r2SCAN meta-GGA run on BaYCu₂O₅ in P4/mmm finished: maximum sphere-projected spin moment = 0.64 μB
r2SCAN meta-GGA run on SrPrCuSe₂S in Cmcm (remark: 4f levels left out) finished: ΔE_hull = 4 meV atom⁻¹, ρ = 5.37 g/cc
r2SCAN meta-GGA run on SrCoAuP in P4/nmm finished: electron occupation of the 3d subshell per cobalt atom = 8.0, centroid of the occupied Co 3d PDOS (E_F = 0) = -2.19 eV, electron occupation of the 5d subshell per gold atom = 9.8, centroid of the occupied Au 5d PDOS (E_F = 0) = -4.51 eV, electron occupation of the 3p subshell per phosphorus atom = 4.1, centroid of the occupied P 3p PDOS (E_F = 0) = -4.22 eV
r2SCAN meta-GGA run on KBaRhH₆ in F4̄3m finished: density-of-states mass of conduction electrons = 1.6 m0, effective density of states at the conduction band edge at 300 K = 5.1e+19 cm^-3, energy offset of the second conduction band from the first = 2.07 eV, hole effective mass = 29 m0, valence-band density-of-states effective mass = 37 m0, N_V (300 K) = 5.7e+21 cm^-3
r2SCAN meta-GGA run on Sc₅Sn₃ in I4/mcm finished: plasma energy ħω_p = 1.97 eV, v_F,rms = 2.60 ×10⁵ m/s, ρλ = 40.9 ×10⁻¹⁶ Ω m², minimum plasma energy ħω_p = 1.06 eV, highest plasma frequency ω_p in any direction = 3.07 eV, ρλ product along the best axis = 19.8 ×10⁻¹⁶ Ω m²
r²SCAN+rVV10 run on VAsTe4 in C2/m finished: density of states at the Fermi level = 0.31 per eV per atom
r2SCAN meta-GGA run on BiInWO₆ in P3̄1c finished: conduction-band effective mass parallel to the ab plane = 0.57 m0, electron effective mass along c = 0.75 m0
r2SCAN meta-GGA run on BaAu₁₀Sn in Pmmm finished: Bader volume averaged over Ba sites = 24.7 Å3, Bader volume averaged over Au sites = 20.8 Å3, Bader volume averaged over Sn sites = 24.8 Å3
r2SCAN meta-GGA run on NiSiSe in Pca21 finished: ΔE_hull = 202 meV atom⁻¹, cohesive energy of the solid = 4.27 eV per atom, ρ = 5.96 g/cc
r2SCAN meta-GGA run on SnTa3S8 in P63mc, 119Sn Mössbauer spectrum finished: tin isomer shift referenced to SnO₂ or CaSnO₃ = 3.06 mm/s, quadrupole splitting ΔE_Q of Sn = 0.25 mm/s, zz component of the Sn electric-field-gradient tensor in its principal axis system = -3.04 ×10²¹ V/m², asymmetry parameter of the electric field gradient at Sn = 0.00
r2SCAN meta-GGA run on Cu₅Ga₃ in Cmmm finished: ⟨q_Bader⟩(Cu) = -0.09 e, ⟨q_Bader⟩(Ga) = 0.16 e
r2SCAN meta-GGA run on Fe₁₄IrZn in Cmmm finished: net spin moment = 2.38 μB per atom
r2SCAN meta-GGA run on Sc₃Rh in Immm finished: Bader volume averaged over Sc sites = 16.0 Å3, Bader volume averaged over Rh sites = 33.9 Å3
r²SCAN+U+rVV10 run on NiMn₂Cl₆ in C2/m finished: theoretical E_g^dir = 2.72 eV
r2SCAN meta-GGA run on BaRhAl4Si2 in P4/mmm finished: electron occupation of the 3p subshell per silicon atom = 3.2, centroid of the occupied Si 3p PDOS (E_F = 0) = -3.37 eV
r²SCAN+rVV10 run on Li₃Pm₂YTe₆ in C2/m finished: electron band mass = 0.39 m0
r2SCAN meta-GGA run on CaGeS2 in Pmn21 finished: electron band mass = 0.43 m0
r²SCAN+rVV10 run on In3PS3 in Pmn21 finished: zz component of the P electric-field-gradient tensor in its principal axis system = -1.09 ×10²¹ V/m², asymmetry parameter of the electric field gradient at P = 0.50
r2SCAN meta-GGA run on C₁₇H₁₈O₄S in P2₁ finished: r2SCAN band gap before spin-orbit correction = 3.74 eV
r2SCAN meta-GGA run on MgMnScS₄ in C2/c finished: dE_g/dP = -30.4 meV/GPa, theoretical band gap volume deformation potential = 2.18 eV, theoretical hydrostatic deformation potential of the lowest direct gap (dE/d ln V) = 2.00 eV, slope of ln(magnetic moment) vs. ln(volume) = 0.35, bulk modulus = 71.9 GPa
r2SCAN meta-GGA run on Ti₃Ag₂ in I4/mmm finished: theoretical E_g = 0.00 eV
r2SCAN meta-GGA run on MnPd₇As₂ in I4/mmm finished: density of states at the Fermi level = 0.36 per eV per atom
r2SCAN meta-GGA run on SrPt₃As in P4mm finished: electron occupation of the 5d subshell per platinum atom = 9.0, centroid of the occupied Pt 5d PDOS (E_F = 0) = -3.38 eV, electron occupation of the 4s subshell per arsenic atom = 1.6, centroid of the occupied As 4s PDOS (E_F = 0) = -12.51 eV, electron occupation of the 4p subshell per arsenic atom = 3.6, centroid of the occupied As 4p PDOS (E_F = 0) = -5.14 eV
r2SCAN meta-GGA run on SrBe₂AsP in I4mm finished: zz component of the P electric-field-gradient tensor in its principal axis system = -1.28 ×10²¹ V/m², asymmetry parameter of the electric field gradient at P = 0.00